HSE06 hybrid DFT run on ordered In0.6Ga0.2Al0.2Sb(100) slab in Imm2, 6.8 Å thick layer finished: calculated smallest direct gap = 0.871 eV
HSE06 hybrid DFT run on MnIr3 in P-6m2, manganese-site copper, 1 of 9 replaced finished: substitution energy = -0.4 eV
DFT (PBEsol) run on ordered Hf0.2Zr0.8C in C2/m, neutral vacancy on the zirconium sublattice (site 2 of 2), 30-atom supercell finished: density of states within about 0.4 eV of the Fermi level = 0.330 states/eV per atom
DFT (PBEsol) run on Pb3O4 in Pbam, Tl substituting for Pb (site 1 of 2), 8.33% Tl finished: calculated widest gap near the Fermi level = 0.774 eV, calculated gap between filled and empty levels = 0.000 eV; vs experiment: undoped Pb3O4 (red lead, P42/mbc): band gap = 2.25 eV
PET-MAD-S 1.6 (machine-learned potential) run on Sr4PtPd5P6 in Immm, neutral phosphorus interstitial, 32-atom supercell, referenced to the pure elements finished: defect formation energy = 2.5 eV
r2SCAN meta-GGA run on Ti5Sn3 in P6_3/mcm, tin-site gold, 1 of 12 replaced finished: substitution energy = 0.3 eV
MGGAC run on Ti3Sn in Pm-3m, titanium-site bismuth, 1 of 24 replaced finished: density of states within about 0.4 eV of the Fermi level = 1.200 states/eV per atom
DFT (PBEsol) run on Li2WF6 in P-31m, neutral Li vacancy, 27-atom cell (remark: doubtful: the average over energy may be far from the value at the Fermi level itself, and can even change the other way) finished: density of states within about 0.4 eV of the Fermi level = 0.931 states/eV per atom
DFT (PBEsol) run on NbNiSi(100) slab in P4/nmm, 7.1 Å thick layer finished: surface energy = 3.0 J/m2
r2SCAN meta-GGA run on perovskite yttrium scandate, scandium-site lanthanum, 1 of 8 replaced finished: lattice constant a = 5.762 Å, lattice constant b = 8.082 Å, lattice constant c = 5.463 Å, mean distance from the doped site to its 6 nearest neighbours = 2.327 Å, change in volume per atom = 3.843 %
HSE06 hybrid DFT run on Sn5Si3C4Ge4 in Cm (remark: doubtful: it includes the strain energy of another functional's geometry) finished: energy of formation = 0.4 eV/atom
PBEsol+DMFT run on VP4, (001) film, about 8 Å thick, with As for the outermost P finished: largest lasting moment of a d shell in the paramagnet = 0.852 μB, largest instantaneous moment of a d shell = 2.035 μB, mass enhancement of the quasiparticles = 1.829
MACE-MPA-0 (machine-learned potential) run on fcc rhodium, neutral nitrogen in an interstitial position, 27-atom supercell, referenced to the pure elements finished: defect formation energy = 1.5 eV
HSE06 hybrid DFT run on TaFe4Al3(110) slab in P4/mmm, 8.3 Å thick layer finished: density of states within about 0.2 eV of the Fermi level = 0.312 states/eV per atom, spin polarisation near the Fermi level = 9.42 %, largest spin moment on one atom = 2.871 μB
HSE06 hybrid DFT run on TiNb3B4 in Pmm2 finished: density of states within about 0.4 eV of the Fermi level = 0.216 states/eV per atom
optB88-vdW run on La2Pd3AgP4 in P-4m2, neutral palladium-on-silver antisite, 40-atom supercell, referenced to the pure elements (remark: doubtful: it includes the strain energy of another functional's geometry) finished: defect formation energy = -1.2 eV
r2SCAN meta-GGA run on CaCo2SiGe in I4mm, neutral vacancy on the calcium sublattice, 25-atom supercell, referenced to the pure elements finished: defect formation energy = 3.5 eV
DFT (PBEsol) run on ZrNiSi(11-20) slab in P6_3mc, 6.0 Å thick layer finished: calculated band gap = 0.0 eV
HSE06 hybrid DFT run on NaGaAs in C2/m finished: calculated widest gap near the Fermi level = 0.658 eV, calculated gap between filled and empty levels = 0.658 eV
HSE06+D3 run on Nb2W2O11 in R-3m, 2D form, 2 layers thick finished: calculated smallest direct gap = 3.805 eV
r2SCAN+SOC run on skutterudite iridium triarsenide, arsenic-site antimony, 1 of 24 replaced finished: substitution energy = 0.5 eV
DFT-LDA run on Cd2HgSe3 in R3, cadmium-site zinc (site 2 of 2), 1 of 8 replaced (remark: doubtful: it includes the strain energy of another functional's geometry) finished: substitution energy = -0.2 eV
HSE06 hybrid DFT run on Sr3MoO6 in P21/c, Se substituting for O (site 3 of 3), 1 in 24 finished: lattice constant a = 5.830 Å, lattice constant b = 6.243 Å, lattice constant c = 10.23 Å, mean distance from the doped site to its nearest neighbour = 2.651 Å, change in volume per atom = 4.111 %
PET-OMat-S (machine-learned potential) run on Nb3MoRu2(110) slab in P4/mmm, 4.5 Å thick layer finished: surface energy = 2.1 J/m2
rMS-RPBEl run on Hf2PdH2(101) slab in I4/mmm, 6.1 Å thick layer finished: density of states within about 0.2 eV of the Fermi level = 0.651 states/eV per atom
r2SCAN meta-GGA run on Mg4ScZn5 in P4/mmm finished: volume = 18 Å³/atom
r2SCAN meta-GGA run on TiNbCo5Al in P4/mmm, neutral vacancy on the niobium sublattice, 32-atom supercell finished: mean outward shift of the defect site's first shell of neighbours = -0.064 Å, largest shift of a host atom = 0.071 Å
DFT (PBEsol) run on SrCaRhAgN in Pmmm finished: transverse speed of sound in a polycrystal = 2.591 km/s, elastic Debye temperature = 316.2 K
PBEsol+DMFT run on Ba2ScFeO6 in Fm-3m, neutral oxygen interstitial, 40-atom supercell (remark: not the ground state) finished: largest lasting moment of a d shell in the paramagnet = 2.907 μB, largest instantaneous moment of a d shell = 3.165 μB
DFT (PBEsol) run on YScO2 in R-3m, neutral vacancy on the scandium sublattice, 28-atom supercell finished: calculated gap between filled and empty levels = 0.000 eV
r2SCAN+rVV10 run on Mo3VSeTe7 in P3m1, tellurium-site arsenic (site 6 of 7), 1 of 21 replaced finished: lattice constant a = 3.520 Å, lattice constant c = 27.57 Å, mean distance from the doped site to its 3 nearest neighbours = 2.474 Å, change in volume per atom = -1.687 %
HSE06 hybrid DFT run on Ti3MoNi2(110) slab in P4/mmm, 4.4 Å thick layer finished: work function = 4.2 eV